DFT results

Task: estimate the HSE result for GeAs2Te4 [R-3m].
Answer: computed widest gap near the Fermi level 0.545 eV and computed gap between filled and empty levels 0.545 eV